We ran SevenNet-l3i5 (machine-learned potential) on Mg8Au3Bi2 [Cmmm] and found that its formation energy is -0.36 eV/atom.
We ran GFN1-xTB (tight binding) on sulfur-site chlorine (site 3 of 4) in NbWS2Se2 [Cm, No. 8] (1 in 8) (remark: doubtful: the average over energy may be far from the value at the Fermi level itself, and can even change the other way) and found that its density of states within about 0.4 eV of the Fermi level is 0.508 states/eV per atom.
We ran r²SCAN+D3(BJ) on AgOF [C2/m, No. 12] and found that its volume is 14.1 Å³/atom.
We ran HSEsol on the (010) face of V5Ir intermetallic [Cmmm, No. 65] (12.5 Å film) and found that its work function is 4.92 eV.